Q: What does HISS give for Co2B3 (P63/mmc, no. 194)?
A: The lowest optical phonon at the zone centre (negative if imaginary) is 157.4 cm⁻¹.